Compound, Symmetry, Theory, Theoretical a_V (lowest direct gap) [eV], d ln M/d ln V, Bulk modulus B [GPa]
CsMnCl3, Pm-3m, r²SCAN+U+rVV10, -2.99, 0.11, 37.7